Compound	Symmetry	Method	Result
MgRh3Ge2(001) surface	Pnma	DFT-r2SCAN	work function Φ 4.27 eV
tetradymite-type Bi2TeSe2	-	HSE06 with spin-orbit coupling	Eg,dir − Eg (HSE06+SOC) 0.00 eV; HSE06 band gap reduction due to spin-orbit coupling 1.01 eV
Fe5CoAl6	P2/m	DFT-r2SCAN	average vacancy-set energy 0.63 eV
Li3Au4	R-3	DFT-r2SCAN	calculated VBM–CBM gap 0.00 eV
Mg6Cd2S7Cl2	Immm	r2SCAN+rVV10	density ρ 3.42 g/cm³; formation energy ΔEcp relative to the most competing phases 45 meV per atom; energy of cohesion 3.74 eV per atom
Pt5Cd2AlSi7	Imm2	DFT-r2SCAN	shear modulus G 34 GPa; E-modulus 96 GPa
ZnV7O17	P2	r2SCAN+U	volume per atom 14.8 A^3/atom
CrB2O6	P-1	DFT-r2SCAN	magnetic moment per atom 0.00 μ_B/atom